First-principles data

When ScSnIO6 (P312) is calculated with HSE, the formation enthalpy is -1.37 eV atom⁻¹. When IrRhZnAl (No. 216) ((110)-plane biaxial strain: -2.4%, cell clamped out of plane) is calculated with HSEsol+SOC, the N(E) within ~0.2 eV of E_F is 0.179 states/eV per atom, the Fermi-surface average of v_F is 11.99 10⁵ m/s, the energy relative to the unstrained structure is 28.75 meV per atom and the average in-plane normal stress (+ tensile, − compressive) is -15.75 GPa. We ran PET-OMat-S (machine-learned potential) on Pb7S2Se2Te3 (No. 166) and found that its average volume per atom is 31.3 Å3/atom. When SrPb4Se4S (Immm) is calculated with MACE-MPA-0 (machine-learned potential), the formation enthalpy is -0.87 eV atom⁻¹. We ran r²SCAN on MoWO4Cl4 (No. 6) and found that its calculated E_gap is 2.44 eV. When Ge3Sb4 (Fd-3m) is calculated with PET-OMat-S (machine-learned potential) (remark: without LO-TO splitting), the ω_max(Γ) is 173 cm⁻¹. When Gd2MnFe2 (No. 71) is calculated with GGA-PBEsol, the maximum first-shell bond length around gadolinium is 3.294 Å. We ran HISS on SrMgAg2In2 (No. 164) and found that its average volume per atom is 25.2 Å3/atom. We ran r²SCAN on Rb2KInI4 (No. 10) (remark: doubtful) and found that its hole effective mass m_h* harmonically averaged over directions is 1.598 m₀. When Ca4AuCu (No. 97) ((001) in-plane biaxial strain of -1%) is calculated with r²SCAN, the N(E) within ~0.2 eV of E_F is 0.668 states/eV per atom, the energy relative to the unstrained structure is 1.402 meV per atom and the average in-plane normal stress (+ tensile, − compressive) is -0.773 GPa. We ran r²SCAN on Na2SnZrS4 (No. 10) and found that its lowest zone-center optical phonon frequency (negative if imaginary) is 67.85 cm⁻¹. When InAl3P4 (No. 38) (external pressure of 3 GPa) is calculated with DSH, the calculated E_gap is 2.10 eV.